Simulation summary

[r²SCAN] CdInGaSe2Te2 [C2], +2.4% uniaxial strain along [001], other dimensions held: E_strain = 2.488 meV atom⁻¹, uniaxial tensile stress (negative in compression) = 1.039 GPa
[N12] orthorhombic InGa₂AsSb₂ [Imm2], +4.5% uniaxial strain along [001], other dimensions held: E_strain = 13.17 meV atom⁻¹, uniaxial tensile stress (negative in compression) = 3.374 GPa
[SCC-DFTB (tight binding)] cubic diamond (carbon), +2.4% biaxial strain in the (110) plane, other dimensions held: E_strain = 27.33 meV atom⁻¹, average in-plane normal stress (+ tensile, − compressive) = 30.24 GPa
[LDA] orthorhombic ZnNa₂SiS₂Se₂ [Fmm2], +2.4% biaxial strain in the (010) plane, other dimensions held: E_strain = 8.971 meV atom⁻¹, average in-plane normal stress (+ tensile, − compressive) = 2.450 GPa
[r²SCAN] trigonal In₆As₅N [P31m], +0.5% biaxial strain in the (10-10) plane: E_strain = 0.439 meV atom⁻¹, average in-plane normal stress (+ tensile, − compressive) = 0.574 GPa
[r²SCAN] tetragonal Zn₂MgSe₃ [I-4m2], -2% biaxial strain in the (001) plane: E_strain = 4.436 meV atom⁻¹, average in-plane normal stress (+ tensile, − compressive) = -1.475 GPa
[GFN1-xTB (tight binding)] tetragonal ordered In₀.₂₅Ga₀.₅Al₀.₂₅P [P-4m2], -0.5% biaxial strain in the (001) plane: E_strain = 0.356 meV atom⁻¹, average in-plane normal stress (+ tensile, − compressive) = -0.495 GPa
[vdW-DF3-opt1] zinc-blende InSb [F-43m], +3% biaxial strain in the (111) plane: E_strain = 14.82 meV atom⁻¹, average in-plane normal stress (+ tensile, − compressive) = 2.256 GPa
[LDA] tetragonal ordered KLiSe₀.₅Te₀.₅ [P4mm], +2.4% uniaxial strain along [110]: E_strain = 1.961 meV atom⁻¹, uniaxial tensile stress (negative in compression) = 1.027 GPa
[PBEsol] beta-bismuth tetratitanate, +2% biaxial strain in the (001) plane, other dimensions held: E_strain = 10.50 meV atom⁻¹, average in-plane normal stress (+ tensile, − compressive) = 6.609 GPa
[PET-OMat-S (machine-learned potential)] trigonal SnPb₂STe₂ [P3m1], +0.8% biaxial strain in the (0001) plane: E_strain = 0.637 meV atom⁻¹, average in-plane normal stress (+ tensile, − compressive) = 0.397 GPa
[PBEsol] rhombohedral Ba₄N₂HBr [R-3m], +0.75% biaxial strain in the (0001) plane: E_strain = 0.691 meV atom⁻¹, average in-plane normal stress (+ tensile, − compressive) = 0.573 GPa
[rigid-ion Morse (force field)] trigonal Zn₂MgO₃ [P3m1], +4.5% biaxial strain in the (0001) plane, other dimensions held: E_strain = 43.02 meV atom⁻¹, average in-plane normal stress (+ tensile, − compressive) = 11.65 GPa
[r2SCAN+SOC] ZnWO4 [P2/c], +1% uniaxial strain along [010]: E_strain = 0.489 meV atom⁻¹, uniaxial tensile stress (negative in compression) = 1.410 GPa
[r²SCAN] trigonal Al₂InP₂As [P3m1], +4.5% biaxial strain in the (10-10) plane, other dimensions held: E_strain = 49.48 meV atom⁻¹, average in-plane normal stress (+ tensile, − compressive) = 6.992 GPa
[vdW-DF3-opt1] tetragonal ordered Cs₁.₅Rb₀.₅Te [P-4m2], -0.75% biaxial strain in the (001) plane: E_strain = 0.363 meV atom⁻¹, average in-plane normal stress (+ tensile, − compressive) = -0.141 GPa
[optB86b-vdW] orthorhombic IrAsTe [Pmn2₁], +2% biaxial strain in the (100) plane: E_strain = 12.63 meV atom⁻¹, average in-plane normal stress (+ tensile, − compressive) = 4.749 GPa
[r²SCAN] rhombohedral ordered PbGeS₀.₅Te₁.₅ [R3m], +1.2% biaxial strain in the (0001) plane: E_strain = 1.890 meV atom⁻¹, average in-plane normal stress (+ tensile, − compressive) = 0.844 GPa
[r2SCAN+D3(BJ)] hexagonal zirconium disulfide [P6₃mc], +3% uniaxial strain along [11-20], other dimensions held: E_strain = 8.614 meV atom⁻¹, uniaxial tensile stress (negative in compression) = 3.887 GPa
[r²SCAN] Ge2Sn3 [R3m], +1.5% biaxial strain in the (0001) plane: E_strain = 4.710 meV atom⁻¹, average in-plane normal stress (+ tensile, − compressive) = 1.630 GPa
[LDA] cubic RhAgCaH₆ [F-43m], -1.5% uniaxial strain along [001]: E_strain = 0.514 meV atom⁻¹, uniaxial tensile stress (negative in compression) = -1.247 GPa
[rigid-ion Morse (force field)] cubic lithium oxide [Fm-3m], +2.25% shear strain between [001] and [110]: E_strain = 0.876 meV atom⁻¹, shear stress component = 1.514 GPa
[LDA] CeFeGe3 [I4mm], +2% uniaxial strain along [001], other dimensions held: E_strain = 3.225 meV atom⁻¹, uniaxial tensile stress (negative in compression) = 3.656 GPa
[PBEsol] orthorhombic BaSi2 [Pnma], -3% uniaxial strain along [010]: E_strain = 4.397 meV atom⁻¹, uniaxial tensile stress (negative in compression) = -1.675 GPa
[PBEsol] orthorhombic Na₃HF₂ [Immm], -0.8% uniaxial strain along [001]: E_strain = 0.165 meV atom⁻¹, uniaxial tensile stress (negative in compression) = -0.518 GPa
[AM05] hexagonal MoZnN₂ [P6₃/mmc], -0.75% biaxial strain in the (10-10) plane: E_strain = 1.976 meV atom⁻¹, average in-plane normal stress (+ tensile, − compressive) = -4.155 GPa
[r²SCAN] WZ indium phosphide, -1.6% biaxial strain in the (11-20) plane: E_strain = 5.405 meV atom⁻¹, average in-plane normal stress (+ tensile, − compressive) = -2.095 GPa
[PET-OMat-S (machine-learned potential)] tetragonal ordered CdSn₀.₅Si₀.₅P₂ [I-4], +2.4% biaxial strain in the (110) plane, other dimensions held: E_strain = 12.19 meV atom⁻¹, average in-plane normal stress (+ tensile, − compressive) = 3.223 GPa
[PBEsol] tetragonal Ca₄AsSbO [I4mm], +1.6% biaxial strain in the (100) plane: E_strain = 3.967 meV atom⁻¹, average in-plane normal stress (+ tensile, − compressive) = 1.703 GPa
[Stillinger-Weber (force field)] trigonal zinc sulphide [P3m1], -1% biaxial strain in the (10-10) plane: E_strain = 1.288 meV atom⁻¹, average in-plane normal stress (+ tensile, − compressive) = -1.099 GPa
[MACE-MPA-0 (machine-learned potential)] Cu2CdSnTe4 [I-42m], +1.6% uniaxial strain along [001], other dimensions held: E_strain = 1.301 meV atom⁻¹, uniaxial tensile stress (negative in compression) = 0.828 GPa
[SCAN] NiAs-type barium oxide [P6₃/mmc], -1.2% uniaxial strain along [1-100]: E_strain = 0.765 meV atom⁻¹, uniaxial tensile stress (negative in compression) = -0.898 GPa